DFT results

InMe3 adsorbed on Si(100)-(2×1), with one Br on each dimer atom, associative (non-dissociative) adsorption at 0.85 nm⁻²; r2SCAN+rVV10 (remark: not checked against measurements; at best metastable, as a reacted form is lower in r2SCAN+rVV10); adsorption energy E_ads (negative = exothermic): -0.49 eV
BCl3 adsorbed on amorphous Si3N4 with 4.3 F and 4.3 NH per nm², coverage 0.86 per nm², intact; ωB97M-V//r2SCAN+rVV10 (remark: not checked against measurements; one small patch, and a learned potential made the glass; the surface is metastable, as it has a lower form); adsorption energy E_ads (negative = exothermic): -1.14 eV
I2* on Al-terminated D0₂₃ (tI16) ZrAl3(110); RPBE//rev-vdW-DF2 (remark: the same calculation in rev-vdW-DF2 missed its lab check; some starts fell apart, so it may be short-lived); E_ads (negative if bound): -1.10 eV; formation energy relative to HI(g) and H2(g): -1.03 eV
CoCp2 adsorbed on bare wurtzite ZnO(10-10), associative (non-dissociative) adsorption at 0.75 nm⁻²; RPBE-D3//r2SCAN+rVV10 (remark: not checked against measurements; the gap nearly closes, so it's sensitive to the cell and method); adsorption energy E_ads (negative = exothermic): -1.12 eV
Al(CH3)2Cl on Al-terminated Al3Ta(110) with 8.6 preadsorbed CH3 per nm², A = 1.4 nm²; r2SCAN+rVV10//rev-vdW-DF2 (remark: the same calculation in rev-vdW-DF2 missed its lab check on clean surfaces; the layer has a lower arrangement that the search missed); E_ads (negative if bound): -0.62 eV
SiMe3Cl adsorbed on AlN(10-10), with one OH on each top Al and one H on each top N, associative (non-dissociative) adsorption at 1.08 nm⁻²; rev-vdW-DF2//r2SCAN+rVV10 (remark: not checked against measurements; the surface is metastable, as it has a lower form); adsorption energy E_ads (negative = exothermic): -0.39 eV
H2 adsorbed on Al-terminated γ-TiAl(110) precovered with 17.5 Al per nm², A = 1.37 nm²; r2SCAN+rVV10//rev-vdW-DF2 (remark: the same calculation in rev-vdW-DF2 missed its lab check on clean surfaces; an adsorbed state may be short-lived; the slab's lower magnetic state isn't used); E_ads (negative if bound): -0.02 eV; change in adsorption energy relative to the clean surface (positive = weaker binding): 0.02 eV
HCOOH adsorbed on Ir(211) precovered with 1.6 acac per nm², 1.82 nm² cell, acac: acetylacetonate; optB88-vdW//rev-vdW-DF2 (remark: the same calculation in rev-vdW-DF2 missed its lab check on clean surfaces; the layer rearranges into a lower form than its reference; the search may have missed a lower arrangement of the layer); E_ads (negative if bound): -1.04 eV
MgCp2 adsorbed on hydroxylated α-Al2O3(0001), with 15.3 bridging OH per nm², associative (non-dissociative) adsorption at 0.73 nm⁻²; r2SCAN+rVV10 (remark: not checked against measurements; partly dissociated, with a bond stretched by over 18%); adsorption energy E_ads (negative = exothermic): -1.16 eV
B2H6 on the bare (0001) facet of hexagonal La2O3, associative (non-dissociative) adsorption at 0.83 nm⁻²; HSE06-D3//r2SCAN+rVV10 (remark: not checked against measurements; at best metastable, as a reacted form is lower in r2SCAN+rVV10); adsorption energy E_ads (negative = exothermic): -0.45 eV
N2 on the GaN(0001) surface with 3/4 ML OH and 1/4 ML H2O on the top Ga atoms, associative (non-dissociative) adsorption at 0.95 nm⁻²; HSE06-D3//r2SCAN+rVV10 (remark: not checked against measurements; the slab has an unscreened polarization field; the surface is metastable, as it has a lower form); adsorption energy E_ads (negative = exothermic): -0.13 eV
CO adspecies on the Al termination of Ni2Al3(10-11); optB88-vdW//rev-vdW-DF2 (remark: the same calculation in rev-vdW-DF2 missed its lab check); E_ads (negative if bound): -1.44 eV; formation energy relative to CH4(g), H2O(g) and H2(g): 1.19 eV
SiHCl3 adsorbed on (111)-oriented, Ni/Si-terminated NiSi after prior adsorption of 8.6 CO per nm², A = 1.16 nm²; optB88-vdW//rev-vdW-DF2 (remark: the same calculation in rev-vdW-DF2 missed its lab check on clean surfaces; the surface itself rearranges); E_ads (negative if bound): -0.54 eV; change in adsorption energy relative to the clean surface (positive = weaker binding): -0.05 eV
atomic N adsorbed on GaAs(100)-(2×2), ending in As dimers with one H each, areal density of adsorbates: 0.78 nm⁻²; rev-vdW-DF2//r2SCAN+rVV10 (remark: not checked against measurements; at best metastable, as a reacted form is lower in r2SCAN+rVV10; a bond of the surface opens); adsorption energy E_ads (negative = exothermic): -4.06 eV; adsorption energy relative to ½ N2: 1.09 eV
Si2H6 adsorbed on a MnP-type RhSi(011) slab (axes b < a < c), Si-terminated and precovered with 12.6 Si per nm², A = 1.58 nm²; r2SCAN+rVV10//rev-vdW-DF2 (remark: the same calculation in rev-vdW-DF2 missed its lab check on clean surfaces; the search may have missed a lower arrangement of the layer); E_ads (negative if bound): -0.42 eV
NH2 on Ge(110) terminated by one H atom per surface Ge atom, associative (non-dissociative) adsorption at 0.74 nm⁻²; rev-vdW-DF2//r2SCAN+rVV10 (remark: not checked against measurements; at best metastable, as a reacted form is lower in r2SCAN+rVV10; a bond of the surface opens); adsorption energy E_ads (negative = exothermic): -1.21 eV